First-principles data

1. Hf3Zr2Mn (#65), (1 0 0) face, 7.3 Å thick film: r2SCAN E_vac − E_F 4.19 eV
2. AuCrTe2 (#166), (11-20) face, 5.9 Å thick film: HSE06 E_vac − E_F 5.23 eV
3. CaAg2GaS4 (#121), (1 0 0) face, 13.6 Å thick film: LDA E_vac − E_F 6.30 eV
4. Ca2Mg2Cu (#166), (11-20) face, 10.4 Å thick film: BLYP E_vac − E_F 2.89 eV
5. TaSi2C3 (#156), (11-20) face, 5.6 Å thick film: PBEsol E_vac − E_F 4.36 eV
6. YSi2, (10-11) film, about 8 Å thick, with Ga for the outermost Si: N12 E_vac − E_F 3.77 eV
7. Ta3Nb4Mn (#123), (1 1 0) face, 6.8 Å thick film: HSE06 (remark: doubtful: the cells may be in different spin or electronic states, so their differences needn't come from the stated change) E_vac − E_F 4.62 eV
8. Pt2Ni8Ga (#12), (1 1 0) face, 10.4 Å thick film: PBEsol E_vac − E_F 4.96 eV
9. SrAuAg (Pnma), (110) surface, 4.0 Å film: HISS E_vac − E_F 3.00 eV
10. AgBrCl, neutral Ag vacancy in a sheet, 36-atom cell: r2SCAN (remark: doubtful) E_vac − E_F 6.56 eV
11. Sc2Sb, (101) slab, thickness t ≈ 7 Å: PBEsol E_vac − E_F 2.62 eV
12. ZrMo4 (#87), (1 0 0) face, 3.6 Å thick film: HSEsol E_vac − E_F 4.29 eV
13. NbV6Mo2, (001) slab, ≈9-Å-thick layer, indices in the ordered crystal's lattice basis: r2SCAN E_vac − E_F 3.72 eV
14. UFe4Sn2 (#136), (1 0 0) face, 7.1 Å thick film: r2SCAN (remark: doubtful) E_vac − E_F 4.25 eV
15. ZrTi3Te8, neutral tellurium monovacancy (next to 2 Ti and 1 Zr) in a sheet, 36-atom supercell: mBEEF E_vac − E_F 5.02 eV
16. NbSiSb (P4/nmm), (100) surface, 5.4 Å film: r2SCAN+SOC E_vac − E_F 4.40 eV